Calculations on a monoclinic MnGa15Bi8P8(201) slab (C2) with r2SCAN+rVV10 yield a surface formation energy of 0.72 J/m².
Calculations on monoclinic La4Bi3Se (P2/c) with r2SCAN+rVV10 yield a modulus of rigidity of 32 GPa and a tensile modulus of 82 GPa.
Calculations on trigonal NaNb6Te6Se2 (P-3) with r2SCAN+rVV10 yield a ρ of 7.30 g/cc, a decomposition energy (negative if stable) of 23 meV atom⁻¹, an atomization energy per atom of 4.84 eV atom⁻¹ and a DOS(E_F) of 0.29 per eV per atom.
With r2SCAN+rVV10, we obtain for Cs2MgFe(CN)6 (Fm-3m) a depth of the hole polaron level of 0.97 eV and a self-trapping energy E_ST of a hole of 0.42 eV.
With learned potential, on a structure that it relaxed and DFT didn't, we obtain for an orthorhombic CaIrO3(010) slab (Pnma) (slab: large) an E_ads of OH (MLIP energy and geometry, no DFT relaxation) of 0.27 eV, an E_ads of OOH (MLIP energy and geometry, no DFT relaxation) of 3.54 eV and a ΔE_ads(OH) − ΔE_ads(OOH) predicted by a machine-learning force field (MLFF) on a structure relaxed by the MLFF rather than DFT of -3.264 eV.
Calculations on an orthorhombic Zr3GaC(021) slab (Cmcm) with DFT-r2SCAN yield a surface formation energy of 2.08 J/m².
With DFT-r2SCAN, we obtain for Y4Mo4O11 (Pbam) a ρ of 6.36 g/cc, a decomposition energy (negative if stable) of -43 meV atom⁻¹ and an atomization energy per atom of 6.65 eV atom⁻¹.
Calculations on monoclinic Hf2Ti3Si4 (P21/c) with DFT-r2SCAN yield a bulk modulus K of 158 GPa.
Calculations on ScRh3B (Pm-3m) with DFT-r2SCAN yield a ρ of 8.84 g/cc, an atomization energy per atom of 6.11 eV atom⁻¹ and a DOS(E_F) of 0.679 per eV per atom.
Calculations on hexagonal Nb2Fe3Co (P63/mmc) with r2SCAN+rVV10 yield a cell volume per atom of 13.4 Å^3/atom.
Calculations on trigonal LaHfSbO6 (P312) with DFT-HSE06 yield a calculated energy band gap of 5.26 eV.
With r2SCAN+rVV10, we obtain for Y2Zn5Si (Cmcm) a bulk modulus K of 93 GPa.